First-principles data

When the reaction [C2F3O2]* + MoCl5 → Cl* + [C2F3O2]MoCl4 at a full inhibitor layer of CF3COOH (bound by CF3COOH + OH* → C2O2F3* + H2O; 3.4 per nm²) on amorphous SiO2 with 4.1 OH/nm² (in-plane cell area 1.45 nm², pressure of the gas 10 Pa) is calculated with transition-state theory on HSE06-D3(BJ)//r2SCAN+rVV10 (remark: not checked against measurements; one patch of a glass that a learned potential made; the slab has a lower form; with estimated vibrations), the common logarithm of the net per-site reaction rate in s⁻¹ at 250 °C, competition from other reactions ignored is -14.3, the common logarithm of the net per-site reaction rate in s⁻¹ at 400 °C, competition from other reactions ignored is -11.3 and the common logarithm of the net per-site reaction rate in s⁻¹ at 550 °C, competition from other reactions ignored is -9.3.